Calculated properties

With HSE03, we obtain for ordered Sr0.25Ca0.75Zn2 (P3m1) a density of states within about 0.4 eV of the Fermi level of 0.403 states/eV per atom.
Calculations on intermetallic Ti5Ga2Sn (Fmmm) with LDA yield a density of states within about 0.4 eV of the Fermi level of 1.256 states/eV per atom.
Calculations on intermetallic ScHfMo4 (F-43m) with rev-vdW-DF2 yield a density of states within about 0.4 eV of the Fermi level of 0.834 states/eV per atom.
Calculations on neutral antisite niobium on the titanium sublattice (Nb_Ti) (site 1 of 2) in intermetallic Ti3Ta2NbRu6 (I4/mmm) (calculated in a cell of 24 atoms) with r²SCAN yield a density of states within about 0.4 eV of the Fermi level of 1.087 states/eV per atom.
Calculations on neutral antisite niobium on the titanium sublattice (Nb_Ti) (site 1 of 3) in zirconium titanium niobium nitride (ZrTi3NbN5) (R3m) (calculated in a cell of 40 atoms) with HSE (remark: doubtful: the cells may differ in a second way, such as a distortion that only some of them made, so their differences needn't come from the stated change) yield a density of states within about 0.4 eV of the Fermi level of 0.316 states/eV per atom.
Calculations on Ca2Ir4InGe3 (C222) with r²SCAN yield a density of states within about 0.4 eV of the Fermi level of 0.399 states/eV per atom.
Calculations on a neutral C interstitial in HfFeB4 (Cmmm) (24-atom cell) with HSEsol yield a density of states within about 0.4 eV of the Fermi level of 0.241 states/eV per atom.
Calculations on manganese iron germanide (MnFe5Ge3) (P-31m) with GGA-PBEsol yield a density of states within about 0.4 eV of the Fermi level of 0.859 states/eV per atom, a spin polarisation near the Fermi level of 12.42 % and a largest spin moment on one atom of 2.612 μB.